Computed values

Crystal	Space group	Case	Method	Remark	Result
ordered Sn$_{0.25}$Si$_{0.75}$C	P$\bar{4}$3m, no. 215	+1.6% strain along the [111] axis, no transverse cell relaxation	LDA	-	hole mass (harmonic mean over directions) 0.617 m_e; energy relative to the unstrained cell 4.115 meV/atom; uniaxial stress, positive in tension 7.223 GPa
ordered SbOBr$_{0.5}$I$_{0.5}$	P4mm, no. 99	-	PBE+D3	doubtful	hole mass (harmonic mean over directions) 0.574 m_e
PbTaSbO6	F-43m	-	LDA+U	doubtful	hole mass (harmonic mean over directions) 1.587 m_e
CdIn$_2$Te$_4$ (cadmium indium telluride)	I$\bar{4}$, no. 82	constrained to the CdGa$_2$Te$_4$ lattice	rSCAN	-	hole mass (harmonic mean over directions) 0.182 m_e
Cd1 Cs2 O6 Se2	R$\bar{3}$m, no. 166	+1.5% biaxial (10$\bar{1}$0) strain at constant perpendicular cell length	LDA	doubtful	hole mass (harmonic mean over directions) 2.042 m_e
O8 Si1 Sn2 Zr1	P3m1, no. 156	constrained to the TiSn$_2$SiO$_8$ lattice	r²SCAN	-	hole mass (harmonic mean over directions) 3.762 m_e
ordered CdI$_{1.5}$Cl$_{0.5}$	R$\bar{3}$m, no. 166	under biaxial strain of +0.8% in the (0001) plane	vdW-DF-cx	doubtful	hole mass (harmonic mean over directions) 0.726 m_e
NaInO$_2$ (sodium indate)	R$\bar{3}$m, no. 166	uniaxial strain ε = +2% along [11$\bar{2}$0]	GGA-PBE	doubtful	hole mass (harmonic mean over directions) 1.635 m_e
pyrite-type magnesium ditelluride	Pa$\bar{3}$, no. 205	-	GGA-PBEsol	-	hole mass (harmonic mean over directions) 0.596 m_e
Hf2 K1 O6 Y1	Amm2, no. 38	-	GGA-PBEsol	-	hole mass (harmonic mean over directions) 1.568 m_e
O8 Sn1 Ti2 Zr1	Imm2, no. 44	-	GGA-PBE	-	hole mass (harmonic mean over directions) 2.107 m_e
Na2LiAlH6	Fm-3m	+2% uniaxial strain along [110]	GGA-PBE	doubtful	hole mass (harmonic mean over directions) 0.638 m_e
WMoSe2Te2	P-6m2	-	rev-vdW-DF2	doubtful	hole mass (harmonic mean over directions) 0.864 m_e
Se3 Si1 Zn1	Cm, no. 8	at 0.5 GPa	rVV10	doubtful	hole mass (harmonic mean over directions) 0.512 m_e
SiO2	P6222	-	r²SCAN	doubtful	hole mass (harmonic mean over directions) 2.768 m_e
BiSc2AlO6	R3	-	revTPSS	-	hole mass (harmonic mean over directions) 2.442 m_e